DFT results

| Compound | Space group | experimental value | Functional | Remark | Total magnetic moment per atom [μB/atom] |
|---|---|---|---|---|---|
| ordered Sr$_{0.5}$Ca$_{0.5}$TiO$_{3}$ | Pmc2$_{1}$, no. 26 | - | HSE06 hybrid DFT | - | 0.00 |
| LiHgI$_{3}$ | Cmc2$_{1}$, no. 36 | - | r²SCAN+rVV10 | - | 0.00 |
| GeIrO4 | Cmmm | - | r2SCAN meta-GGA | the magnetic order is undecided | 0.00 |
| CaIn$_{2}$F$_{8}$ | P2$_{1}$/c, no. 14 | - | optB86b-vdW | - | 0.00 |
| HgSn(BO3)2 | R-3 | - | r²SCANh | - | 0.00 |
| HfZrC | Imma | - | r2SCAN meta-GGA | - | 0.00 |
| Hf$_{2}$CuAl$_{3}$ | R-3m, no. 166 | - | r2SCAN meta-GGA | the magnetic order is undecided | 0.10 |
| YbIn3 | Pm-3m | - | r2SCAN meta-GGA | - | 0.00 |
| Sr$_{2}$TeBr$_{2}$ | R-3m, no. 166 | - | r²SCAN+rVV10 | - | 0.00 |
| ScNiRhSi3 | I4/mmm | - | r2SCAN meta-GGA | - | 0.00 |
| Sr$_{2}$CuO$_{2}$Cl | R-3m, no. 166 | - | HSEsol | - | 0.00 |
| cupromolybdite (Cu$_{3}$Mo$_{2}$O$_{9}$) | - | - | r²SCAN+U | - | 0.00 |
| Nb3P | P42/n | - | r2SCAN meta-GGA | - | 0.00 |
| In3AlBi4 | P-43m | - | r2SCAN meta-GGA | - | 0.00 |
| SmPtSi | I4$_{1}$md, no. 109 | - | r2SCAN meta-GGA | 4f moments left out | 0.00 |
| Fe7Ni3 | P4/mmm | Fe0.7Ni0.3 (alloy, fcc, Fm-3m): saturation moment per atom = 1.16 μB (powder, 5 K, 5 μm single-crystal particles, magnetization curve extrapolation) | r2SCAN meta-GGA | - | 2.15 |
| ordered Mg$_{0.5}$Cd$_{0.25}$Zn$_{0.25}$Se | I-42m, no. 121 | - | r²SCAN+rVV10 | - | 0.00 |
| MoSb$_{14}$O$_{24}$ | P1, no. 1 | - | r²SCANh | - | 0.00 |
| Ti$_{3}$Ni$_{2}$Zn$_{3}$ | R-3m, no. 166 | - | r2SCAN meta-GGA | - | 0.00 |
| LiCoMnO$_{4}$ | P4$_{1}$22, no. 91 | - | r2SCAN meta-GGA | - | 0.43 |
| NbV$_{2}$C$_{2}$ | R-3m, no. 166 | - | r2SCAN meta-GGA | - | 0.00 |
| ferroelectric SrBi$_{2}$Ta$_{2}$O$_{9}$ | - | - | HSE06 hybrid DFT | - | 0.00 |
| BaCu2O2 | I41/amd | - | r²SCAN+U+rVV10 | - | 0.00 |
| ordered In$_{0.75}$Al$_{0.25}$P | P-43m, no. 215 | - | HSEsol | - | 0.00 |
| Ag$_{2}$HgGeTe$_{4}$ | I-42m, no. 121 | - | r²SCAN+rVV10 | - | 0.00 |
| HfZr$_{2}$ | P6/mmm, no. 191 | - | r2SCAN meta-GGA | - | 0.00 |
| Sr$_{2}$SnS$_{4}$ | Pnma, no. 62 | - | HSE06 hybrid DFT | - | 0.00 |
| beta-CrPO4 | Cmcm | - | r²SCAN+U | - | 0.00 |
| Bi(N$_{3}$)$_{3}$ | P-1, no. 2 | - | r²SCAN+rVV10 | - | 0.00 |
| Zr$_{6}$CuPb$_{2}$ | P-62m, no. 189 | - | r2SCAN meta-GGA | - | 0.00 |
| CrAl$_{7}$ | Cmmm, no. 65 | - | r2SCAN meta-GGA | - | 0.00 |
| CdAlBiTe | Pca2$_{1}$, no. 29 | - | r²SCANh | - | 0.00 |